DFT results

r²SCAN+U and HSE06 gives NiGeO2 [P1, no. 1] (remark: signs depend on the cell's orientation) a piezoelectric coefficient e31 of -0.52 C m⁻², a piezoelectric coefficient e32 of -1.74 C m⁻², a piezoelectric coefficient e33 of -1.72 C m⁻², a piezoelectric coefficient e34 of -0.61 C m⁻², a piezoelectric coefficient e35 of -0.60 C m⁻² and a piezoelectric coefficient e36 of -0.03 C m⁻².

DFT (r2SCAN) predicts that α-Zn3(BO3)(PO4) (remark: signs depend on the cell's orientation) has a piezoelectric coefficient e31 of -0.63 C m⁻², a piezoelectric coefficient e32 of -0.20 C m⁻², a piezoelectric coefficient e33 of 0.15 C m⁻² and a piezoelectric coefficient e35 of 0.21 C m⁻².